{"formula": "SrPtAs", "sg": "P-6m2", "case": "(11-20) surface, 8.5 Å thin film", "xc": "PBEsol", "γ_surf [J m-2]": 1.04}
{"formula": "Pb4S3Se", "sg": "Pmmn", "case": "(100) surface, 10.5 Å thin film", "xc": "r2SCAN", "γ_surf [J m-2]": 0.52}